formula; symmetry; theory; magnetisation [T]
Na2InPuF8; Pmmm; r²SCAN; 0.37